r²SCAN predicts that PdInTeO6 (space group P4_2nm) (remark: has imaginary modes; may be too low, without LO-TO splitting) has a highest phonon frequency of 739 cm-1.
r²SCAN with spin–orbit coupling gives electrons in potassium copper thorium sulfide KCuThS3 (space group Cmcm) a Seebeck coefficient at 900 K (doping 1e+18 per cm³) of -656 μV/K, a Seebeck coefficient at 900 K (doping 1e+19 per cm³) of -458 μV/K, a Seebeck coefficient at 900 K (doping 1e+20 per cm³) of -265 μV/K and a Seebeck coefficient at 900 K (doping 1e+21 per cm³) of -99 μV/K.
r²SCAN predicts that the Ni-Cu compound NiCu3 (space group Pmmm) has a resistivity rise at 300 K of 0.37 % per K, a resistivity at 77 K of 0.36 μΩ cm, a resistivity of 8nm wire along best of three axes at 300 K of 12 μΩ cm, a current weighted mean free path at 300 K of 31 nm, a Drude lifetime at 300 K of 46 fs and an electronic thermal conductivity by Wiedemann Franz at 300 K of 250 W/(m K).
r²SCAN with spin–orbit coupling predicts that holes in barium magnesium tin antimonide BaMgSnSb2 (space group Cmc2_1) (remark: The undoped crystal's own electrons and holes change the coefficient by 10 μV/K or more up to 10²¹ per cm³ at 300 K, up to 10²¹ at 600 K and up to 10²¹ at 900 K, and the second set's often at heavier doping and lower temperature too. Those values, of which some even have their sign reversed, hang on the overlap, and on giving electrons and holes the same relaxation time. r2SCAN can close a real gap. HSE06 gives these bands no gap) has a Seebeck coefficient at 900 K (doping 1e+18 per cm³) of -19 μV/K, a Seebeck coefficient at 900 K (doping 1e+19 per cm³) of -19 μV/K, a Seebeck coefficient at 900 K (doping 1e+20 per cm³) of -14 μV/K and a Seebeck coefficient at 900 K (doping 1e+21 per cm³) of 37 μV/K.
r²SCAN+rVV10 gives RbAgZrSeS2 (space group P21/m) (at 300 K) a median free path (heat carriers) of 29 nm, a median speed (heat carriers) of 2.1 km/s and a median lifetime (heat carriers) of 14 ps.
r²SCAN+U gives chromium(II) orthosilicate (Cr2SiO4) (space group Fddd) a vibrational free energy (50 K) of 80 meV/atom, a vibrational free energy (100 K) of 79 meV/atom, a vibrational free energy (200 K) of 71 meV/atom, a vibrational free energy (298 K) of 57 meV/atom, a vibrational free energy (600 K) of -19 meV/atom and a vibrational free energy (1000 K) of -174 meV/atom.
HSE gives the barium palladium aluminum oxide Ba3PdAl10O20 (space group C2/m) an electronic permittivity of 3.18, a refractive index of 1.78, a birefringence of 0.059, a reflectance below the gap of 0.079 and an electronic polarisability of 42.5 Å³ per formula unit.
r²SCAN predicts that L12-ordered Cu3Ag has a vibrational free energy (50 K) of 27 meV/atom, a vibrational free energy (100 K) of 23 meV/atom, a vibrational free energy (200 K) of 2 meV/atom, a vibrational free energy (298 K) of -30 meV/atom, a vibrational free energy (600 K) of -172 meV/atom and a vibrational free energy (1000 K) of -419 meV/atom.